Calculated properties

B3LYP-D4/C-PCM with no outer waters predicts that the aqueous [Co(C3H4N2)2(OH)(H2O)3]⁺ ion (octahedral, quartet, ligand bound by 2 ring N, protonated at ring N ×2; ligand, in any protonation state: pyrazole) has a bond length d(Co–N) to the ligand's ring donor atom of 2.121 angstrom, a Co–OH bond length of 1.979 angstrom, a min. Co–water bond length of 2.227 angstrom and a maximum Co–O(water) bond length of 2.232 angstrom.